[DD-RSH-CAM with spin-orbit coupling] MgZnTe2 in I-42d: computed energy gap = 3.06 eV
[an optimally tuned hybrid (PBE-based, with a spin-orbit correction)] K3ZnH5 in I4/mcm: computed E_g,dir − E_g,fund (OT hybrid functional) = 0.04 eV